DFT results

C2NbTi [P-6m2, hexagonal]
functional: DFT-PBEsol
bulk modulus B0: 232 GPa